Simulation summary

At the r2SCAN+rVV10 on rev-vdW-DF2 geometries level, an ordered monolayer of the thiol C10H5F17S (R-SH → RS* + ½ H2, R = 1H,1H,2H,2H-perfluorodecyl) on clean aluminum (111) surface (2.42 molecules per nm², 1 per cell) (remark: this kind of calculation missed its lab check; such changes were mostly too negative; a thicker slab binds a little more weakly) shows a work-function modification Δϕ due to the coating of 0.09 eV. At the LAK on r2SCAN geometries level, an O atom (bonded to 4 Zn at 1.93 to 2.03 Å) in amorphous oxide of Ga and Zn in the atomic ratio 1:5 (defect-free, quenched sample 3) (remark: such values missed their lab check; a learned potential made the glass) shows an electric quadrupole coupling constant C_Q of the O-17 nucleus of -1.89 MHz. According to GGA-PBEsol, the band of the N-C stretch of CH2 bonded to C and N (the 4th highest in wavenumber of 4 such; one mode per cell) at the reacting site after the step Hf(NEtMe)4 → Hf(NEtMe)3* + NEtMe* on pristine β-Si3N4(0001) (1.5 nm² cell) (remark: not checked against measurements; the product may have lower forms; rough, from few k-points) has a per-cell infrared absorption intensity summed over x and y in the surface plane of 10 km/mol. According to HSE06 ΔSCF on r2SCAN+rVV10 geometries, a C atom (in C7H12NOZr; bonded to 3 H and N; one of 2 alike) of the adsorbed product of the step O-Zr(C5H5)(NMe2)2* + H2O → O-Zr(C5H5)(NMe2)(OH)* + HNMe2 (earlier: ZrCp(NMe2)3 binds at O-H and loses NMe2 as HNMe2) on hydroxylated hexagonal La2O3(0001), with 10.0 OH per nm² (coverage 0.83 per nm²) (remark: its lab check passed, but had no case like this; one of several forms of this termination; the surface is metastable, as it has a lower form; the product may have lower forms; a little less sure, as it converged slowly) has a C 1s binding energy (referenced to the vacuum level of the adsorbate-free surface, calibrated to one measured line) of 289.18 eV. At the rev-vdW-DF2 level, CH3NC(CH3)NCH2(ads) → CH3NC(CH2)NCH2(ads) + H(ads) on Al/Cu-terminated η2-CuAl(001) in the b < c < a axis setting (remark: not checked against measurements) shows a ΔE_rxn (species adsorbed separately) of 0.75 eV. According to DD-r2SCAN, V_N–Be_Ga in GaN (net spin 1 μB at charge +1 and 0 μB at charge 0) (remark: one charge is never the lowest (negative U); such barriers missed their lab check, and real ones can be far lower) has a classical activation energy for electron capture at charge +1, from the CC diagram of 0.63 eV, a Marcus barrier for conduction-band electron capture by the +1 charge state of 0.63 eV and a Marcus activation energy for hole capture by the defect in charge state 0 of 0.01 eV. At the optB86b-vdW on r2SCAN geometries level, a Cd_Co center in CoSi2 in Fm-3m (rich limits set by the pure elements or spontaneous vacancies, ignoring other compounds) (remark: not checked against measurements) shows a dissolution energy of Cd from bulk Cd (Co-rich) of 3.89 eV and a dissolution energy of Cd from bulk Cd (Si-rich) of 2.55 eV. At the transition-state theory on HSE06-D3(BJ)//r2SCAN+rVV10 level, the reaction GeH4(g) → GeH3* + H* (dissociative adsorption; GeH3 goes to the In rest atom and H to the In adatom) at an adatom and the nearest rest atom (bare In and bare In) on clean In-adatom InN(0001)-(2×2) surface (1.30 nm² cell) (remark: r2SCAN+rVV10 missed its lab check on barriers; its electronic state is in doubt; the path was followed in a higher electronic state; the surface has already gained unpaired spins) shows a log10 of the rate coefficient in s⁻¹ for crossing the barrier out of the adsorbed state at 400 °C of 7.4, a log10 of the rate coefficient in s⁻¹ for crossing the barrier out of the adsorbed state at 550 °C of 8.2 and a log10 of the rate coefficient in s⁻¹ for crossing the barrier out of the adsorbed state at 700 °C of 8.8. According to r2SCAN+rVV10 with HSE06 band edges, a Co_Bi center in α-Bi2Te3 (remark: a further charge may be stable; this method missed its lab check) has a most positive thermodynamically stable charge state of 0.00 e. According to r²SCAN, a free-standing (0001) slab, 1.04 nm thick, of Pt2Al3 in P-3m1 (10 atomic layers, both faces Al-terminated and cut 0.97 Å above the next Pt layer, 300 K, current along [1-100]) (remark: not checked against measurements) has a ballistic electrical conductance per unit width with a rigid -0.2 eV shift of the Fermi level of 6.76 G₀/nm, a ballistic electrical conductance per unit width with a rigid -0.1 eV shift of the Fermi level of 6.47 G₀/nm, a ballistic electrical conductance per unit width with a rigid +0.1 eV shift of the Fermi level of 5.49 G₀/nm and a ballistic electrical conductance per unit width with a rigid +0.2 eV shift of the Fermi level of 5.20 G₀/nm. According to ωB97X-D3(BJ), the gas-phase protolysis Ru(EtCp)(dmpd) + HCOOH → Ru(HCOO)(dmpd) + EtCpH (EtCpH: 1-ethylcyclopentadiene, dmpd: 2,4-dimethylpentadienyl) has a ΔS of reaction at 1 bar and 298 K of 32.3 J/(mol K) and a ZPE contribution to the enthalpy of reaction of -4.2 kJ/mol. According to ωB97M-V/SMD//B3LYP-D4, the oxidation of the Ge–Sn bond in the GeSn cluster model GeF3-SnH3 by HO2⁻ in water (3 further explicit waters, etchant at 1 mol/L, multistep oxidation) (remark: this method missed its lab check) has a Gibbs energy change ΔG for forming the prereaction complex from the separated reactants at 25 °C of 54.4 kJ/mol, a Gibbs free energy of the first intermediate (adduct) relative to the separated reactants at 25 °C of 22.8 kJ/mol, a G(INT2, adduct) − G(separated reactants) at 25 °C of -20.0 kJ/mol, a free energy at 25 °C of the third activated complex (cleavage of the Ge-O bond) with the separated reactants taken as zero of -19.0 kJ/mol, a ΔG(separated reactants → adduct IM3) at 25 °C of -35.1 kJ/mol and a Gibbs energy of the fourth transition state relative to the separated reactants (Sn-O forms, Ge-Sn breaks and Ge-O breaks, 25 °C) of 17.8 kJ/mol. According to RPBE ΔSCF on r2SCAN+rVV10 geometries, a surface Cu atom (bonded to 9 Cu, and to 2 C of the adsorbate; 0.1 Å above the adsorbate-free surface's top heavy atom; one of 2 alike) beside reacted LaCp3 (split into C10H10La (on Cu) and C5H5 (on Cu)) on bare Cu(111) surface (coverage 1.14 per nm²) (remark: its lab check passed, but had no case like this; other products may be lower) has a Cu 2p3/2 core-level binding energy relative to EF (calibrated against one experimental peak) of 932.72 eV and a Cu 2p3/2 core-level shift with respect to the substrate line of -0.09 eV. According to r2SCAN ΔSCF on r2SCAN+rVV10 geometries, a C atom (in C6H14N; bonded to 3 H and C; one of 4 alike) of the adsorbed product of the step SiH3(NiPr2) → SiH3* + NiPr2* on bare InAs(110) (coverage 0.64 per nm²) (remark: its lab check passed, but had no case like this; the product may have lower forms) has a C 1s binding energy (referenced to the vacuum level of the adsorbate-free surface, calibrated to one measured line) of 288.80 eV. At the r²SCAN level, substitutional Zn on an Al site near the amorphous Al2O3/amorphous InGa3Zn2O8 interface (5.2 Å into the amorphous Al2O3 from interface 1, at a site bonded to 6 O, Fermi level at the VBM of amorphous InGa3Zn2O8, against hcp Zn and fcc Al) (remark: one site in one model; not checked against measurements) shows a formation energy of the defect with charge q = 0 of 6.14 eV and a formation energy of the defect with charge q = -1 of 6.93 eV. According to r2SCAN molecular dynamics, one impact of a neutral 15 eV Ar atom on Si(100)-(2×1):H with one H per dimer Si atom (incident along the normal, aimed at a point 0.1 Å from the middle of the widest gap between the top atoms, on a line that passes 1.91 Å from Si 1.2 Å below the top and 0.15 Å from Si 2.5 Å below the top, slab at 0 K, depths below the host's highest atom, negative above it) (remark: one trajectory, not a mean) has a potential energy gained by the system at time 1.3 fs of -0.02 eV, a potential energy gained by the system at time 8.9 fs of 0.03 eV, a potential energy gained by the system at time 16.6 fs of 0.17 eV, a potential energy gained by the system at time 24.3 fs of 0.74 eV, a potential energy gained by the system at time 32.3 fs of 2.65 eV and a potential energy gained by the system at time 41.5 fs of 6.95 eV. According to CCSD(T)//ωB97X-D3(BJ), the gas-phase reaction BCl2OH + H2O → BCl(OH)2 + HCl has a reaction enthalpy ΔHr (298 K) of -50.5 kJ/mol. At the PBEsol + non-self-consistent spin-orbit coupling on rescaled r2SCAN geometries level, a free-standing (100) slab, 0.9 nm thick, of HfN in Fm-3m (4 atomic layers) shows a density of states at the Fermi level of 0.339 states/(eV atom). At the rev-vdW-DF2 on r2SCAN+rVV10 geometries level, the reaction Al-O + H2 → Al-H + H-O of one molecule with one Al-O bond in vitreous HfAl2O5 (at one 1.79 Å bond picked as typical, with the attacked Al bonded to 4 O, and the leaving O to 2 Al and 2 Hf at angles of 107°, 109° and 110° to the bond) (remark: not checked against measurements; a learned potential made the glass; other bonds change too; the search is unsure in glasses with a metal) shows an energy of the pre-reaction complex relative to the gas-phase molecule and the bare glass of 1.67 eV. At the HSE level, an Os_Ti center in tetragonal SrTiO3 (net spin 3 μB at charge +1 and 2 μB at charge 0) (remark: depends on the cell's size; may include a distortion of the host itself; such energies were too low in their lab check) shows a vertical photoionization energy for electron emission from charge state 0 of 1.61 eV and a vertical emission energy for radiative hole capture at charge state 0 of 1.74 eV. At the r2SCAN ΔSCF on r2SCAN+rVV10 geometries level, an F atom (in F5W; bonded to W; F-W 1.89 Å) of the adsorbed product of the step S-H* + WF6 → S-WF5* + HF on Ge(100)-2×1 surface saturated with H–Ge–Ge–SH dimers, all oriented the same way within a row (coverage 0.78 per nm²) (remark: not checked against measurements; the product may have lower forms) shows a F 1s binding-energy shift excluding final-state relaxation, relative to F bound to W in gaseous WF6 of -1.60 eV. According to HSE, N_i–Zr_Hf in baddeleyite-type HfO2 (charge +2, spin 1/2, about C1 symmetry, nucleus: O with 1 N at 1.36 Å and 3 Hf at 2.24 to 2.43 Å, 1.36 Å from the atom with the most spin) has an isotropic ¹⁷O HFCC of -14.4 MHz, an electron–nuclear dipolar coupling constant T for ¹⁷O (A∥ = A_iso + 2T) of -22.0 MHz, an oxygen-17 quadrupole coupling constant (QCC) of -11.9 MHz, a η_EFG of 0.39, a N↑ − N↓ in the atom's Voronoi cell of 0.113 electrons and a s-orbital spin population in the atom's PAW sphere of 0.002 electrons. At the BEEF-vdW on rescaled rev-vdW-DF2 geometries level, outward diffusion of B at the Nb(110) surface (1.6 B atoms/nm², from its most stable site 2.15 to 4.3 Å deep to that up to 2.15 Å deep) (remark: not checked against measurements) shows an overall activation barrier Ea (not ZPE-corrected) of 1.14 eV. According to RPBE//rev-vdW-DF2, the reaction of adsorbed HCOOH with adsorbed I to give adsorbed HCOO and adsorbed HI on Mo(321) pre-covered with 5.4 I atoms per nm² (1.11 nm² cell) (remark: the layer rearranges into a higher form than its reference, and a lower one may exist; the path's real top is probably higher; only an estimate, as no saddle converged) has a transition-state energy relative to the separately adsorbed reactants of 0.40 eV and a reverse Ea relative to isolated adsorbed products of 0.65 eV. According to HSE, an added N atom (bonded to 1 O at 1.35 Å and 2 In at 2.17 to 2.18 Å; 6.1 Å into the amorphous InGaZn4O7 from the interface) at N on O's site with added H (charge +3; spin moment 1 μB; 5.8 Å into the amorphous InGaZn4O7 from the interface) in a stack of Al2O3 on InGaZn4O7 (both amorphous) (remark: one small model of the interface; includes a wider rearrangement of the stack; atoms move off their sites) has a q_N (IAO, ground state) of -0.35 e. According to RPBE//rev-vdW-DF2, COOH on Al-terminated D0₂₃-ZrAl3(110) (remark: the same calculation in rev-vdW-DF2 missed its lab check) has an E_f [H2O(g)/CH4(g)/H2(g) reference] of 1.47 eV. At the binary-encounter-Bethe (BEB) theory on G0W0 levels//ωB97X-D3(BJ) level, gaseous PtCpMe3 (name: (cyclopentadienyl)trimethylplatinum) (remark: not checked against measurements) shows a total EI cross section (70 eV) of 30.1 Å², a total EI cross section (100 eV) of 29.0 Å², a total EI cross section (200 eV) of 22.8 Å², a total EI cross section (500 eV) of 13.3 Å² and a total EI cross section (1000 eV) of 8.05 Å². According to r2SCAN+rVV10 on rev-vdW-DF2 geometries, an ordered monolayer of the amine C6H7N (R-NH2 → RNH2*, R = phenyl) on bare Ir(111) (5.24 molecules per nm², 2 per cell) (remark: not checked against measurements; a thicker slab probably binds a little more strongly; not every molecule is bonded to the surface) has a SAM formation energy per molecule vs the unfunctionalized surface and gas-phase precursor (negative if exothermic) of -1.12 eV. At the DFT-LDA level, wurtzite AlN with Ca on 8.33% of the cation sites and Ti on 8.33% of the cation sites ((0001) film at -1% biaxial strain, one quasi-random Al40Ca4Ti4N48 cell, lowest unconstrained path found for polarization reversal in 48 formula units) (remark: not checked against measurements) shows a transition-state energy for polarization switching, relative to the initial polar state of 86.6 meV per formula unit. At the RPBE + harmonic transition-state theory on rescaled rev-vdW-DF2 geometries and vibrations level, inward diffusion of B at the ferromagnetic Ni(111) surface (2.1 B atoms/nm², from its most stable site up to 2.15 Å deep to that 2.15 to 4.3 Å deep) (remark: not checked against measurements) shows a log10 k (k in s⁻¹) at 200 °C of -4.5, a log10 k (k in s⁻¹) at 300 °C of -1.4 and a log10 k (k in s⁻¹) at 400 °C of 0.8. According to r2SCAN on r2SCAN+rVV10 geometries, an O atom (in HO2; bonded to O, and to C of the surface) of reacted O2 (turned into HO2 (with H from the slab, on C)) on (101)-oriented α-cristobalite SiO2 with 4.9 × 10¹⁴ surface OCH3 groups/cm² (coverage 0.61 per nm²) (remark: other products may be lower; less sure, as electrons probably drifted into a level that the hole pulls down) has a final-state partial charge on O from Bader analysis, including the charge of the core hole of -0.31 e and a Bader electrons gained by the adsorbate upon core-hole creation (overestimates the charge transfer) of 0.35. According to HSE, Ge_Si–F_C in 4H-SiC (in its lowest form at each charge) (remark: not checked against measurements) has a relaxation volume for q = +3, EF at the VBM of 7.4 Å³, a trace of the relaxation volume tensor for q = +3, EF at the CBM of 8.5 Å³, a sensitivity of the defect formation energy to biaxial tensile strain in the (001) plane, charge state +3, electron chemical potential at the VBM of -314 meV/%, a dE_f/dε for uniaxial stress ∥ [100] (ε > 0 in tension, q = +3, EF = E_VBM, min. over orientations) of -137 meV/% and a formation energy change per unit tensile strain under [100] uniaxial stress, highest value over orientations, q = +3, EF at the valence band maximum of -118 meV/%.